formula & theory & energy relative to the P6322 structure [meV/atom] \\
\hline
β-quartz silica & PBEsol+D3(BJ) & -26.64 \\